SrRu2Ga3 in P6/mmm
functional: r2SCAN
volume: 18 Å^3/atom

CaMgSe2 in C2/m
functional: PBEsol
B0: 44 GPa

ruarsite (RuAsS)
functional: r2SCAN
remark: without LO-TO splitting
highest-frequency Γ mode without LO–TO splitting: 447 cm-1

Sc4In3N7 in R-3m
functional: HSE06
computed minimum vertical band gap: 2.029 eV
hole conductivity effective mass (directional harmonic mean): 0.409 m₀

Si3GeSn2 in P3m1
functional: PBEsol
θD from the mean sound velocity: 345.8 K

Na4RaP2 in R-3m, -3% uniaxial strain along [1-100], other dimensions held
functional: PBEsol
frequency of the lowest Γ-point optical mode (negative values denote imaginary frequencies): 55.89 cm-1

ordered Zr0.5Ti0.5AuAl in C2/m
functional: r2SCAN
DOS within ~0.4 eV of EF: 0.737 states/eV per atom
max. Γ phonon freq. (computed cell): 343.0 cm-1

CdBe2S2Se in Imm2, -0.8% uniaxial strain along [100]
functional: r2SCAN
computed bandgap energy: 2.1 eV

Ga3SbS3 in Cm
functional: PBEsol
volume: 25 Å^3/atom

Ba2ZnH6 in P-3m1
functional: HSE06
computed minimum vertical band gap: 2.678 eV

ZrCo2P2 in P-3m1, at 1.5 GPa
functional: r2SCAN+rVV10
volume: 14 Å^3/atom

ordered TiPtGe0.5Si0.5 in R3m
functional: HSE06
volume: 17 Å^3/atom

cubic lithium antimonide
functional: ωB97X
computed bandgap energy: 4.7 eV
experiment: band gap 1.25 eV (β)

solid hydrogen peroxide (HO) in P41212, at 8 GPa
functional: HSE06+D3
volume change: -18.84 %

BaMoSe4 in I41/a
functional: WC
remark: doubtful: it includes the strain energy of another functional's geometry
heat of formation: -0.8 eV atom⁻¹

PbPdPt2O6 in Cmmm
functional: r2SCAN
remark: without LO-TO splitting
highest-frequency Γ mode without LO–TO splitting: 652 cm-1

CsRbZnTe in F-43m
functional: PBEsol+D3(BJ)
frequency of the lowest Γ-point optical mode (negative values denote imaginary frequencies): 47.96 cm-1
direction-averaged optical dielectric constant: 7.302
static refractive index n(0) averaged over directions: 2.702
optical anisotropy Δn (ne − no): 0.000

HgGeO3 in R-3c
functional: WC
heat of formation: -1.1 eV atom⁻¹

Al3NAs2 in P3m1
functional: SG4
remark: without LO-TO splitting
highest-frequency Γ mode without LO–TO splitting: 691 cm-1

B20 CoSi in P213
functional: GFN1-xTB (tight binding)
frequency of the lowest Γ-point optical mode (negative values denote imaginary frequencies): 167.2 cm-1

Ti3Se3S2Te in P1
functional: rVV10
DOS within ~0.2 eV of EF: 0.338 states/eV per atom
G_VRH: 21.57 GPa
E_VRH: 53.56 GPa
Poisson's ratio from the Hill-averaged bulk and shear moduli: 0.242

Na2LaBiTeS3 in Pm, -0.5% uniaxial strain along [001]
functional: r2SCAN
frequency of the lowest Γ-point optical mode (negative values denote imaginary frequencies): 48.86 cm-1
direction-averaged optical dielectric constant: 6.708
static refractive index n(0) averaged over directions: 2.590

ZnTiTa in P4/nmm
functional: HSE06
computed bandgap energy: 0.0 eV

CuPd2In3 in P4/mmm
functional: PBEsol
remark: without LO-TO splitting
highest-frequency Γ mode without LO–TO splitting: 162 cm-1